monoclinic lanthanum cobalt silicide LaCoSi3 (10-4) surface (space group C2/m, #12), no spin
functional: r2SCAN
surface energy: 1.23 J m⁻²